DFT results

According to HSE06 on r²SCAN geometries, interstitial Rh in amorphous Nb2O5 (charge 0, mean over cells' lowest sites) (remark: not checked against measurements; a learned potential made the glass; an electronic state is unsure; the glass settled further in some cells) has a solution energy (atomic Rh reference) of -2.64 eV.